Simulation summary

Compound; Space group; Case; Method; Remark; Result
CsKPdCl4; Pmmm, no. 47; -1.5% biaxial strain in the (001) plane; PBEsol; without LO-TO splitting; highest optical phonon frequency at Γ 335 cm⁻¹
Th2NAsO; P3m1, no. 156; +0.5% biaxial strain in the (0001) plane; r2SCAN+D3(BJ)-ATM; -; static dielectric constant 24.9
Sn5S2Se2Te; R3m, no. 160; -1.2% biaxial strain in the (10-10) plane; r²SCAN; doubtful: the cell's symmetry or starting geometry may have kept it from a lower structure; "a-axis lattice constant 4.223 Å; ρ_calc 5.780 g/cm3; average nearest-neighbor distance 2.969 Å; shortest Sn–X distance (X in the first shell) 2.921 Å; first-shell Sn bond distance (max.) 3.153 Å; (10-10) out-of-plane strain 0.176 %"
LiLuNiSn; F-43m, no. 216; -2% biaxial strain in the (001) plane; PBEsol; -; calculated E_g^dir 0.950 eV
Cu2CdGeS3Se; Cm, no. 8; -; LDA; doubtful: the gap is so narrow that the bands may be inverted; m_h* (harmonic average over directions) 0.439 mₑ
LiYRhP; F-43m; -; PET-MAD-S 1.6 (machine-learned potential); -; volume 15.9 Å3/atom
YSeF; P63mc; on the lattice of BiSeF; PBEsol; -; calculated bandgap energy 2.40 eV
barium hexafluoropalladate(IV); Fm-3m, no. 225; -; PBEsol+DMFT; -; "largest long-lived d-shell local moment in the paramagnetic state 0.129 μ_B; max. instantaneous d moment 1.008 μ_B"